DFT results

We ran DFT (r2SCAN) on strontium stannate (C2/c, #15) and found that its nearest neighbours (Sn–O) is 1.98 Å and its nearest neighbours (Sr–O) is 2.40 Å.
When FeCoP (P4/nmm) is calculated with DFT (r2SCAN), the nearest neighbours (Co–P) is 2.21 Å and the nearest neighbours (Fe–P) is 2.21 Å.